DFT results

When the reaction CHCCHCHO* + O* → CHCCHCO* + OH* on Rh(100) is calculated with r2SCAN+rVV10//rev-vdW-DF2 (remark: not checked against measurements), the reaction energy with each species adsorbed separately is 0.11 eV. When an O atom (bonded to 1 In and 2 Ga; to 2 Ga and 1 Zn without the defect; 2.61 Å from the defect) at an O vacancy holding two H (charge 0; as two H on metals; the missing O was bonded to 2 In, 1 Ga and 1 Zn; nearest metals In at 2.0 Å, Ga at 2.3 Å, Zn at 2.6 Å, In at 2.6 Å and Zn at 3.5 Å) in low-density amorphous InGaZnO4 (4.75 g/cm³) is calculated with LAK on r2SCAN geometries (remark: such values missed their lab check; a learned potential made the glass; includes a lasting rearrangement of the glass), the ¹⁷O NMR quadrupolar coupling parameter C_Q is 4.86 MHz. We ran r2SCAN molecular dynamics on the recoil ejection of SiF from the surface of bare buckled-dimer Si(100)-p(2×2) + F (5.1 nm⁻²) (kick along the outward normal to the group SiF as a whole, which has 3 Si-Si bonds to the surface and whose Si lies 1.51 Å below the highest atom, 1.18 nm² cell at 0 K, one trajectory after a recoil of 8.243 eV) and found that its sum of the sphere-projected local magnetic moments on the SiF at 9.11 fs is 0.00 Bohr magnetons, its sum of the sphere-projected local magnetic moments on the SiF at 19.12 fs is 0.00 Bohr magnetons, its sum of the sphere-projected local magnetic moments on the SiF at 31.21 fs is 0.21 Bohr magnetons, its sum of the sphere-projected local magnetic moments on the SiF at 46.28 fs is 0.10 Bohr magnetons, its sum of the sphere-projected local magnetic moments on the SiF at 62.44 fs is 0.00 Bohr magnetons and its sum of the sphere-projected local magnetic moments on the SiF at 83.3 fs is 0.00 Bohr magnetons. We ran r2SCAN molecular dynamics on the recoil ejection of HfF from the surface of fluorinated (-111) surface of monoclinic HfO2 with 18.3 fluorine atoms per square nanometer (kick 25° from the outward normal at a random open azimuth to the group HfF as a whole, which has 3 Hf-O and 4 Hf-F bonds to the surface and whose Hf lies 1.78 Å below the highest atom, 1.31 nm² cell at 0 K, one trajectory after a recoil of 13.0 eV, the departing fragment being the kicked atoms with any ligands that hung on them, less any that have broken away) (remark: may be off, as the trajectory didn't conserve energy well) and found that its restoring force on the departing fragment at 18.22 fs is 3.82 eV/Å, its restoring force on the departing fragment at 35.48 fs is 3.28 eV/Å, its restoring force on the departing fragment at 53.48 fs is 2.95 eV/Å, its restoring force on the departing fragment at 74.48 fs is 3.65 eV/Å, its restoring force on the departing fragment at 101.36 fs is 3.80 eV/Å and its restoring force on the departing fragment at 140.9 fs is 0.22 eV/Å.